Calculated properties

1. α-quartz SiO₂ in P3₂21, complex of the hydrogen interstitial and silicon-site arsenic, charge 0, C1 symmetry, local vibrational mode: the highest of 4, mainly a stretch of O-H: DFT (r2SCAN) fractional contribution of the defect's hydrogen atom to the kinetic energy of the mode 0.94, fractional contribution to the kinetic energy of the mode from one oxygen atom located 0.97 Å from the defect hydrogen 0.06, angle of the mode eigenvector to the crystallographic c axis at the defect's hydrogen atom 38 degrees
2. monoclinic HfO₂, complex of hafnium-site silicon and hafnium-site aluminum, charge -1, C1 symmetry, local vibrational mode: the 3rd highest of 3: DFT (r2SCAN) (remark: may lie within the host's longitudinal optical band) fractional contribution of the defect's silicon atom to the kinetic energy of the mode 0.24, fractional contribution to the kinetic energy of the mode from one oxygen atom located 1.65 Å from the defect silicon 0.23, fractional contribution to the mode's kinetic energy from the larger contributor of 2 oxygen atoms 1.66 Å from the defect's silicon 0.21, KE(O)/KE(mode) for O at 1.66 Å from defect Si (lower ratio of 2 such atoms) 0.20, fractional contribution to the kinetic energy of the mode from one oxygen atom located 1.67 Å from the defect silicon 0.03